Simulation summary

zinc-blende InP (F-43m), Fe on In's site, charge -1, spin 2, about D2d symmetry
functional: DD-PBE0 on HSE06 geometries
integrated spin density summed over all Fe sites: 3.50 electrons
integrated spin density summed over all In sites: 0.17 electrons
integrated spin density summed over all P sites: 0.33 electrons